Task: estimate the HSE06 on r2SCAN geometries result for an O atom (bonded to 3 Ga; 3.26 Å from the defect) at an O vacancy holding one H (charge +1; as H on metal; the missing O was bonded to 3 Ga; nearest metals Ga at 1.8 Å, Ga at 1.8 Å, Ga at 2.2 Å, Ga at 3.5 Å and Ga at 3.9 Å) in amorphous indium gallium oxide with an atomic In:Ga ratio of 1:5 (remark: such values missed their lab check; a learned potential made the glass).
Answer: quadrupole coupling C_Q of ¹⁷O -4.74 MHz

Task: estimate the DFT-PBEsol result for Ta interstitial migration in monoclinic HfO2 (P21/c) (path: the lowest for long-range travel along one line, charge +2) (remark: a rival form or path lies close; the supercell may bias an open shell's anisotropy; not checked against measurements).
Answer: slope of the migration barrier with tensile biaxial strain in the (001) plane -154 meV/% and slope of the migration barrier with tensile strain under uniaxial stress along [100] 22 meV/%